Q: What does PET-OMat-S (machine-learned potential) give for CoRuNi2 (#6)?
A: The heat of formation is 0.10 eV/atom.

Task: estimate the Stillinger-Weber (force field) result for Zn4TeSSe2 (Cm) (+1.2% uniaxial strain along [010]).
Answer: ΔE vs. the undeformed cell 1.116 meV per atom and uniaxial tensile stress (negative in compression) 1.266 GPa

Task: estimate the DFT-LDA result for C5RuSe5 (C2/c) (at 2 GPa).
Answer: calculated Eg (direct) 1.058 eV

Q: What does MS-PBEl give for Ga4NPAs2 (#156) (remark: doubtful: it includes the strain energy of another functional's geometry)?
A: The heat of formation is -0.14 eV/atom.

Task: estimate the AM05 result for Hf3SiO (#63).
Answer: electronic density of states near the Fermi level (within about 0.2 eV) 0.298 states/eV per atom

Q: What does SOGGA give for Gd2Zr2O7 (#12)?
A: The magnetization M is 1.27 μB per atom.

Task: estimate the MS-B86bl result for Ni4B (#166) (remark: doubtful: it includes the strain energy of another functional's geometry).
Answer: heat of formation 0.03 eV/atom

Q: What does DFT (PBEsol) give for NiCu (#156) (at 2 GPa)?
A: The change in cell volume is -1.006 %.

Task: estimate the DFT (PBEsol) result for CrNi6Sb (#123) (+0.8% uniaxial strain along [110]).
Answer: mean transverse strain ε_trans -0.246 %

Task: estimate the MS-B86bl result for Nb3IrPdIn3 (#174).
Answer: electronic density of states near the Fermi level (within about 0.2 eV) 0.689 states/eV per atom

Task: estimate the r2SCAN meta-GGA result for KAgO2 (#47) (-1% biaxial strain in the (001) plane).
Answer: calculated Eg (direct) 1.450 eV

Task: estimate the PET-MAD-S 1.6 (machine-learned potential) result for In4AlP2Sb3 (#44) (on the lattice of In4AlAs2Sb3).
Answer: K0 44 GPa